First-principles data

According to RPA+ on r²SCAN's orbitals, interstitial Cl (Cl$_\text{i}$) diffusion in zinc selenide (ZnSe) (q=+1) (remark: this method missed its lab check) has a ΔE$_m$ for three-dimensional migration of 0.65 eV. According to RPA+ on r²SCAN's orbitals, Zn migration by the interstitial mechanism in SiC (4H, charge +2) (remark: this method missed its lab check) has a barrier height for (0 0 1) in-plane migration of 1.48 eV. At the DFT-r2SCAN level, interstitial H (H$_\text{i}$) diffusion in fluorite-type calcium fluoride (q=-1) (remark: this method missed its lab check) shows a ΔE$_m$ for three-dimensional migration of 0.60 eV. According to DFT-HSE06, interstitial C (C$_\text{i}$) diffusion in monoclinic hafnium oxide (q=-2) (remark: this method missed its lab check) has a barrier height for (1 0 0) in-plane migration of 2.12 eV. According to DFT-HSE06, interstitial La (La$_\text{i}$) diffusion in β-silicon nitride (q=+3) (remark: this method missed its lab check) has a barrier height for migration in the [0 0 1] direction of 0.31 eV. At the DFT-HSE06 level, interstitial Ti (Ti$_\text{i}$) diffusion in zincblende boron nitride (q=+2) shows a ΔE$_m$ for 3D migration of 1.13 eV. At the RPA+ on r²SCAN's orbitals level, Au migration by the interstitial mechanism in ZnTe (zinc-blende, charge -1) (remark: this method missed its lab check) shows a ΔE$_m$ for three-dimensional migration of 0.48 eV. At the DFT-r2SCAN level, diffusion of the Cd$_\text{Be}$-V$_\text{Be}$ complex in wurtzite beryllium oxide (q=-2) shows a migration energy for two-dimensional diffusion in the (0 0 1) plane of 2.15 eV, a highest solute-jump saddle-point energy E$_{sp}$ of 0.36 eV and an upper bound for the barrier height of long-range 3-D migration of 2.27 eV. At the r²SCAN on a learned potential's paths level, interstitial Mg (Mg$_\text{i}$) diffusion in magnesium nitride (Mg$_3$N$_2$) (Ia$\bar{3}$, No. 206) (ion charge: 2, path: the easiest) shows an activation energy for migration of 1.50 eV. At the DFT-HSE06 level, diffusion of the Ga$_\text{Sn}$-V$_\text{Sn}$ complex in rutile tin dioxide (q=-5) (remark: r2SCAN's barrier changed by -0.32 eV from the smaller supercell to the larger, so it may not be converged in the cell's size; The guest and the vacancy have formal charges of one sign, so they may repel, and be kept together only by the definition) shows a ΔE$_m$ ([0 0 1] direction) of 2.02 eV and a highest solute-jump saddle-point energy E$_{sp}$ of 1.73 eV. At the RPA+ on HSE06's orbitals level, Pt migration by the interstitial mechanism in GaP (zinc-blende, charge 0) shows a ΔE$_m$ for three-dimensional migration of 0.74 eV. At the DFT-r2SCAN level, Al migration by the interstitial mechanism in GaAs (zinc-blende, charge +3) shows a ΔE$_m$ for three-dimensional migration of 0.92 eV. At the DFT-r2SCAN level, interstitial Ni (Ni$_\text{i}$) diffusion in orthorhombic disilicon dinitride oxide (q=+1, unpaired electrons: 1) shows a ΔE$_m$ ([0 0 1] direction) of 0.18 eV and an upper-bound estimate of the (1 0 0) in-plane migration energy barrier of 2.64 eV. According to DFT-r2SCAN, interstitial Ni (Ni$_\text{i}$) diffusion in α-quartz germanium dioxide (q=+2, unpaired electrons: 2) has a ΔE$_m$ ([0 0 1] direction) of 0.16 eV and an upper bound for the barrier height of long-range 3-D migration of 1.35 eV. According to DFT-r2SCAN, interstitial P (P$_\text{i}$) diffusion in zinc oxide (ZnO) (q=+5) (remark: r2SCAN's barrier changed by +0.45 eV from the smaller supercell to the larger, so it may not be converged in the cell's size; In r2SCAN another form that isn't compact lies up to 0.2 eV below the one that the barrier counts from) has a ΔE$_m$ for 3D migration of 2.78 eV. At the r²SCAN on a learned potential's paths level, F vacancy hopping in Sr$_3$La(CN$_2$)$_2$F$_5$ (Cm, No. 8) (ion charge: -1, path: the easiest) shows an activation energy for migration of 0.74 eV. At the DFT-HSE06 level, C migration by the interstitial mechanism in SrTiO3 (tetragonal, charge +4) (remark: r2SCAN's value in the smaller cell, where this and the later corrections are taken, differs from the larger cell's by 0.23 eV; this method missed its lab check) shows a ΔE$_m$ for three-dimensional migration of 2.17 eV. According to DFT-HSE06, interstitial Mo (Mo$_\text{i}$) diffusion in zincblende zinc sulfide (q=+3, unpaired electrons: 3) has a ΔE$_m$ for 3D migration of 1.41 eV. At the DFT-r2SCAN level, diffusion of the Zr$_\text{Ni}$-V$_\text{Ni}$ complex in fluorite-type nickel disilicide (remark: In r2SCAN the search met a form with two or more host atoms on other elements' sites, 2.4 eV under the path's top; The r2SCAN search in 96 sites also met a path whose top is at only about 3.2 eV) shows a migration barrier at least along [0 1 1] of 3.59 eV. According to RPA+ on r²SCAN's orbitals, diffusion of the Sc$_\text{Al}$-V$_\text{Al}$ complex in θ-alumina (q=-3) (remark: this method missed its lab check) has a barrier height for migration in the [0 1 0] direction of 2.55 eV. According to CCSD(T) embedded in RPA+, interstitial La (La$_\text{i}$) diffusion in aluminum nitride (AlN) (q=+3) (remark: In r2SCAN a form with the displaced host atom further from the guest, or the host further rearranged, lies up to 1.0 eV below the lowest compact form; r2SCAN's value in the smaller cell, where this and the later corrections are taken, differs from the larger cell's by 0.29 eV; this method missed its lab check) has a barrier height for (0 0 1) in-plane migration of 1.77 eV. According to DFT-HSE06, interstitial Cl (Cl$_\text{i}$) diffusion in zircon-type hafnium silicate (q=+1) (remark: The lowest form's or the saddle's largest moves, in the smaller cell and then in HSE06, add up to over 0.8 Å, so HSE06's value is less sure; this method missed its lab check) has a barrier height for migration in the [0 0 1] direction of 0.22 eV. According to DFT-HSE06, interstitial Cu (Cu$_\text{i}$) diffusion in ordered ferroelectric Hf$_{0.5}$Zr$_{0.5}$O$_2$ (q=+2, unpaired electrons: 1) has a ΔE$_m$ ([1 0 0] direction) of 1.98 eV. According to r²SCAN on a learned potential's paths, Gd vacancy hopping in GdAgSi (P$\bar{6}$2m, No. 189) (path: the easiest) has an activation energy for migration of 2.03 eV. At the RPA+ on r²SCAN's orbitals level, interstitial H (H$_\text{i}$) diffusion in hexagonal lanthanum oxide (q=+1) (remark: this method missed its lab check) shows a barrier height for (0 0 1) in-plane migration of 0.50 eV. At the DFT-r2SCAN level, Al migration by the interstitial mechanism in C (Fd-3m) (diamond-cubic, charge +1) shows a ΔE$_m$ for 3D migration of 0.46 eV. According to DFT-r2SCAN, diffusion of the Zr$_\text{In}$-V$_\text{In}$ complex in bixbyite indium oxide (q=-2) has a ΔE$_m$ for 3D migration of 2.73 eV and a highest solute-jump saddle-point energy E$_{sp}$ of 2.73 eV. According to DFT-r2SCAN, interstitial C (C$_\text{i}$) diffusion in germanium (Ge) (q=0, unpaired electrons: 2) has a ΔE$_m$ for 3D migration of 0.54 eV. At the RPA+ on HSE06's orbitals level, diffusion of the Y$_\text{Ga}$-V$_\text{Ga}$ complex in gallium nitride (GaN) (q=-3) (remark: this method missed its lab check) shows a barrier height for (0 0 1) in-plane migration of 2.60 eV. At the DFT-HSE06 level, interstitial Al (Al$_\text{i}$) diffusion in orthorhombic yttrium fluoride (q=+3) shows a ΔE$_m$ ([0 1 0] direction) of 2.17 eV. According to DFT-r2SCAN, interstitial Ar (Ar$_\text{i}$) diffusion in ordered zincblende Si$_{0.5}$Ge$_{0.5}$ (q=0) has a ΔE$_m$ for 3D migration of 1.36 eV. According to r²SCAN+rVV10 on a learned potential's paths, interstitial Al (Al$_\text{i}$) diffusion in ordered In$_{0.75}$Al$_{0.25}$As (P$\bar{4}$3m, No. 215) (ion charge: 3, path: the easiest) has an activation energy for migration of 1.22 eV.